At the MACE-MPA-0 (machine-learned potential) level, Ga$_{3}$P$_{2}$Sb (#8) shows a formation enthalpy of -0.29 eV atom⁻¹. At the PET-OMat-S (machine-learned potential) level, Rh$_{2}$AsBi (#14) shows a wavenumber of the lowest-lying optical phonon at the Brillouin zone centre (negative if imaginary) of 54.58 cm^-1. According to r2SCAN, Cu$_{2}$MgBa (11$\bar{2}$0) (#166) (4.5 Å slab) (remark: doubtful) has a workfunction of 2.94 eV. According to AM05, IrFeV$_{3}$Ta$_{3}$ (#146) (remark: doubtful: it includes the strain energy of another functional's geometry) has an alloy formation enthalpy from the Pm$\bar{3}$ parent compounds V$_{6}$FeIr and Ta$_{6}$FeIr of 26.57 meV atom⁻¹. At the r2SCAN level, Ir$_{3}$Cr (111) (#221) (6.5 Å slab) shows a calculated band gap of 0.00 eV. According to SCAN, As substituting for Ge (4-fold site) in Sr2AgGa4Ge3 (C222) (1 in 9) has a DOS within ~0.4 eV of E$_{F}$ of 0.313 states/eV per atom. According to r2SCAN, an Au dopant on a Co site (site 1 of 5) in Co$_{5}$Fe$_{3}$ (#156) (with 5% gold) has a unit cell dimension a of 2.506 Å, a c-axis length of 16.84 Å, an average distance from the dopant site to its 12 nearest neighbors of 2.558 Å and a lattice volume change on a per-atom basis of 2.055 %. According to rev-vdW-DF2, an Au dopant on an Al site (site 1 of 2) in D022 tantalum trialuminide (#139) (substituted fraction x = 1/27) has a DOS within ~0.4 eV of E$_{F}$ of 0.249 states/eV per atom.